First-principles data

[PBE0@PBE] (110) AlAs surface, 12.2 Å thick film: calculated bandgap energy = 2.31 eV; vs observed: bulk AlAs (F-43m): band gap 2.16 eV (approximate)
[MS2] Pb, slab cut parallel to the (0001) plane, about 12 Å thick, with tin in place of the outermost lead: calculated bandgap energy = 0.00 eV
[PBEsol] FeNiAs4 (space group R-3m, No. 166): formation energy = -0.12 eV atom⁻¹
[WC] (100) InAl2Sb3 surface (space group I-4m2, No. 119), 11.1 Å thick film (remark: doubtful: it includes the strain energy of another functional's geometry): surface energy σ = 0.55 J/m²
[LDA] TiSiN2O (space group P1), neutral Ti vacancy, 30-atom cell, from the pure elements: E_f = 13.68 eV
[r²SCAN+rVV10] Ti2VN3 (space group I4/mmm), (001) surface, 18.8 Å film (remark: doubtful: it includes the strain energy of another functional's geometry): surface energy σ = 1.49 J/m²
[PBEsol] (001) Ti3O5 surface (space group Cmcm, No. 63), 5.0 Å thick film: maximum spin magnetic moment on a single atom = 0.000 Bohr magnetons
[PBE+D3(BJ)] SnBi, slab cut parallel to the (001) plane, ~10 Å thick: D(E) averaged from about 0.2 eV below to about 0.2 eV above EF = 0.553 states/eV per atom
[PBE] (110) ZrSSe surface (space group Imma, No. 74), 8.0 Å thick film: surface energy σ = 0.42 J/m²
[PBEsol] ordered Sn0.25Ge0.75O2 (space group C2/m, No. 12) (remark: doubtful): average ε∞ = 4.535, static refractive index n(0) averaged over directions = 2.130
[PBEsol] TiPdGe (space group P31m), neutral Pd-on-Ge antisite (next to 6 Pd and 3 Ti), 27-atom cell, from the pure elements: E_f = 1.46 eV
[PBEsol] AuAg (space group R-3m, No. 166): D(E) averaged from about 0.2 eV below to about 0.2 eV above EF = 0.278 states/eV per atom, avg. Fermi velocity vF = 13.59 10⁵ m/s